[rev-vdW-DF2//r2SCAN+rVV10] Ge(100)-(2×1) passivated with one Cl per dimer atom (two per dimer), etch step (*Ge)2(*GeCl)GeCl + HCl(g) → (*Ge)(*GeCl)GeCl2 + *GeH (HCl breaking the Ge-Ge back bond), 1.28 nm² supercell (remark: not checked against measurements): adsorption energy E_ads prior to reaction, with negative values for exothermic adsorption = -0.14 eV, product energy with respect to the separated reactants = 0.36 eV
[r2SCAN+rVV10] hydroxylated α-cristobalite SiO2(101) (single silanols, 4.9 OH/nm²), C atom (in C4H9AlO; bonded to 3 H and C; one of 2 alike) of the adsorbed product of the step O-AlMe(OiPr)* + H → O-Al(OiPr)(CH2)* + H2 (earlier: AlMe2(OiPr) monomer binds at O-H and loses Me as CH4), surface coverage 0.61 nm⁻² (remark: the product may have lower forms): C-H bond distance = 1.09 Å, C–C bond length = 1.52 Å, height relative to the topmost heavy atom of the surface before adsorption = 1.4 Å
[HSE06 on r2SCAN geometries] amorphous In-Zn-O with In:Zn = 1:2, O atom (bonded to 2 In and 2 Zn; 2.60 Å from the defect) at an O vacancy (charge +2; the missing O was bonded to 4 In; nearest metals In at 2.1 Å, In at 2.2 Å, In at 2.4 Å, In at 2.8 Å and Zn at 3.0 Å) (remark: such values missed their lab check; a learned potential made the glass; includes a lasting rearrangement of the glass): NQCC C_Q for ¹⁷O = -3.70 MHz
[ωB97M-V//ωB97X-D3(BJ)] gas-phase oxidative-addition pathway from Rh(CH2CHCH2)(CO) + H2O to RhH(CH2CHCH2)(OH)(CO): Eckart-barrier tunneling enhancement factor at the highest saddle point at 100 °C = 1.9, Eckart-barrier tunneling enhancement factor at the highest saddle point at 200 °C = 1.5, Eckart-barrier tunneling enhancement factor at the highest saddle point at 300 °C = 1.3, Eckart-barrier tunneling enhancement factor at the highest saddle point at 400 °C = 1.2
[r2SCAN meta-GGA] amorphous indium gallium zinc oxide with an atomic ratio of In:Ga:Zn = 1:2:1, O atom (bonded to 2 Ga and 1 Zn; 3.22 Å from the defect) at an O vacancy (charge 0; the missing O was bonded to 1 Ga and 3 Zn; nearest metals Zn at 1.5 Å, Zn at 1.6 Å, Zn at 1.6 Å, Ga at 2.7 Å and In at 3.5 Å) (remark: such values missed their lab check; a learned potential made the glass): NQCC C_Q for ¹⁷O = 5.31 MHz, electric field gradient asymmetry parameter = 0.61
[RPBE] a 5-atom Sb cluster on bare TiN(100), unreacted with the surface (remark: the same calculation in r2SCAN+rVV10 missed its lab check): energy of the heaped or upright form less the flat-lying form = 0.54 eV
[ωB97M-V//ωB97X-D3(BJ)] gas-phase dissociative electron attachment e⁻ + HfBr(NMe2)2 → HfBr(NMe2)⁻ + NMe2 (remark: not checked against measurements): thermochemical threshold at 0 K = 3.18 eV
[harmonic transition-state theory on rev-vdW-DF2] decomposition of adsorbed Co(CO)3(NO) to adsorbed Co(CO)2(NO) and adsorbed CO on the Co(0001) surface (remark: this method missed its lab check on barriers; a ligand is bound by another atom than usual; it probably has a faster way to split; no saddle, as the path falls straight to the products): base-10 logarithm of the forward reaction rate constant in s⁻¹ at 200 °C = 10.5, base-10 logarithm of the forward reaction rate constant in s⁻¹ at 300 °C = 10.8, base-10 logarithm of the forward reaction rate constant in s⁻¹ at 400 °C = 11.0
[LAK on r2SCAN geometries] ZnO (space group P63mc) doped with 2.6×10²¹ cm⁻³ Si (6.25% of the Zn sublattice), periodic neutral impurities, r2SCAN lattice of the undoped host, spin-orbit coupling neglected (remark: not checked against measurements): impurity potential seen by electrons 1.05 eV from E_C at a crystal momentum transfer of 0.60 Å⁻¹ (rms matrix element × V_cell) = 57 eV Å³
[transition-state theory on PBEsol with r2SCAN+rVV10's prefactor] single Ru adatom on 1.5% biaxially tensile-strained Cu(110) (remark: not checked against measurements; the adatom is metastable, as it's lower once it enters or rearranges the surface; the prefactor is assumed, and may be tenfold off): adatom-surface atom exchange rate per path at 25 °C = 2e+06 s⁻¹, adatom-surface atom exchange rate per path at 100 °C = 3.3e+07 s⁻¹, adatom-surface atom exchange rate per path at 250 °C = 8.3e+08 s⁻¹, adatom-surface atom exchange rate per path at 400 °C = 4.9e+09 s⁻¹
[r2SCAN meta-GGA] beta-Ga2O3 (C2/m), Te on O's site, on the O site with 3 Ga neighbours at a mean 1.91 Å, net spin 1 μB at charge +3 and 0 μB at charge +2 (remark: one charge is never the lowest (negative U); the host also self-traps holes; such energies were too low in their lab check): vertical excitation energy from the VBM to the defect level, initial charge state +3 = 1.80 eV
[r2SCAN+rVV10] P42/nmc ZrO2 containing 3.12 cation% Y, 3.12 cation% Ga and compensating vacancies on 1.56% of O sites, stress-free, Zr30YGaO63 SQS supercell, one configuration (remark: not checked against measurements): bulk modulus K (VRH) = 191 GPa, arithmetic mean of the Voigt and Reuss shear moduli = 74 GPa
[LAK on r2SCAN geometries] amorphous InGaZnO4, O atom (bonded to 1 In, 2 Ga and 1 Zn; 3.65 Å from the defect) at interstitial H (charge +1; as a hydroxyl; nearest metals In at 2.4 Å, In at 2.6 Å, Ga at 2.9 Å, In at 3.0 Å and Ga at 3.1 Å) (remark: such values missed their lab check; a learned potential made the glass): NQCC C_Q for ¹⁷O = 2.78 MHz
[r2SCAN+rVV10] Si(001)-2×1 with adsorbed H on all spectator sites, band of the Ge-Si stretch of SiH3 bonded to Ge (2 modes per cell) at the reacting site after the step Si2H6(g) → SiH3* + SiH3* (at the two atoms of one dimer (bare Ge and bare Ge)), 2.4 nm² surface cell (remark: the product may have lower forms): bond length averaged over the stretching bonds = 2.372 Å, longitudinal Cartesian force constant between the bonded atoms = 8.6 eV/Å²
[PBE0-D3(BJ)/SMD//B3LYP-D4] aqueous cleavage of the Si-O bond of Si(OH)2(O⁻)-OSiH3 (a cluster model of SiO2 in an alkali) by HF, 3 extra explicit H2O, [etchant] = 1 M, associative pathway (remark: this method missed its lab check): Gibbs free energy of association of the separated reactants into the reactant complex at 25 °C = -49.6 kJ/mol, free energy of the Si–F bond-forming transition state TS1 relative to the isolated reactants at 25 °C = -19.6 kJ/mol, Gibbs energy of the addition intermediate at 25 °C measured from the isolated reactants = -31.1 kJ/mol, Gibbs free energy of TS2 (Si–O bond cleavage) relative to the separated reactants at 25 °C = -0.3 kJ/mol, G(product complex) − G(separated reactants) at 25 °C = -43.1 kJ/mol
[PBE0-D3(BJ)//ωB97X-D3(BJ)] the gas-phase dissociation Si(allyl)Cl3 → Si(allyl)Cl2 + Cl (remark: not checked against measurements): bond dissociation energy D_0 = 4.66 eV